Within r²SCAN+rVV10, Zr₃Pd₄As₄ [I4̄2m] is found to have a crystal density of 7.52 g/cm^3, a signed distance to the hull of all other phases (positive above) of 141 meV atom⁻¹ and an E_coh per atom of 5.16 eV atom⁻¹.
Within r²SCAN, Hf2NbN3 [R3m] is found to have a crystal density of 12.06 g/cm^3, a signed distance to the hull of all other phases (positive above) of 46 meV atom⁻¹, an E_coh per atom of 7.27 eV atom⁻¹ and an electronic density of states at the Fermi level N(E_F) of 0.06 per eV per atom.
Within r²SCAN, KTe [P6₃/mmc] is found to have a crystal density of 3.29 g/cm^3, a signed distance to the hull of all other phases (positive above) of -13 meV atom⁻¹ and an E_coh per atom of 2.58 eV atom⁻¹.
AgGaSiTe₄ [I4̄] was studied in r²SCAN+rVV10, where its crystal density equals 5.62 g/cm^3, its signed distance to the hull of all other phases (positive above) equals -12 meV atom⁻¹ and its E_coh per atom equals 3.22 eV atom⁻¹.
Within r²SCAN+rVV10, alpha-SnSe [Pnma] is found to have a crystal density of 6.04 g/cm^3, a signed distance to the hull of all other phases (positive above) of -92 meV atom⁻¹ and an E_coh per atom of 3.56 eV atom⁻¹. Experimentally, it has a density of 6.18 g/cm³ (orthorhombic) and a cohesive energy of 3.21 eV per atom (heats of formation).
Within r²SCAN+rVV10, K₂CrAs [Cmcm] is found to have a crystal density of 2.88 g/cm^3, a signed distance to the hull of all other phases (positive above) of 110 meV atom⁻¹ and an E_coh per atom of 2.44 eV atom⁻¹.
KScS₂ [R3̄m] was studied in r²SCAN, where its crystal density equals 2.67 g/cm^3, its signed distance to the hull of all other phases (positive above) equals -87 meV atom⁻¹ and its E_coh per atom equals 4.73 eV atom⁻¹.
ScTe4 [P4/mcc] was studied in r²SCAN+rVV10, where its crystal density equals 5.91 g/cm^3, its signed distance to the hull of all other phases (positive above) equals 67 meV atom⁻¹, its E_coh per atom equals 3.50 eV atom⁻¹ and its electronic density of states at the Fermi level N(E_F) equals 0.36 per eV per atom.
Within r²SCAN, CaY2Ge [R-3m] is found to have a crystal density of 3.43 g/cm^3, a signed distance to the hull of all other phases (positive above) of 241 meV atom⁻¹, an E_coh per atom of 3.93 eV atom⁻¹ and an electronic density of states at the Fermi level N(E_F) of 0.82 per eV per atom.
Within r²SCAN, V₃GaC₂ [P6₃/mmc] is found to have a crystal density of 6.31 g/cm^3, a signed distance to the hull of all other phases (positive above) of -4 meV atom⁻¹, an E_coh per atom of 5.95 eV atom⁻¹ and an electronic density of states at the Fermi level N(E_F) of 0.57 per eV per atom.
Li₂Ca₅Hf₁₀N₁₆ [R3̄m] was studied in r²SCAN+rVV10, where its crystal density equals 9.29 g/cm^3, its signed distance to the hull of all other phases (positive above) equals -1 meV atom⁻¹, its E_coh per atom equals 6.64 eV atom⁻¹ and its electronic density of states at the Fermi level N(E_F) equals 0.13 per eV per atom.
BaGe₂Te₂F₂ [R3m] was studied in r²SCAN+rVV10, where its crystal density equals 5.37 g/cm^3 and its E_coh per atom equals 4.16 eV atom⁻¹.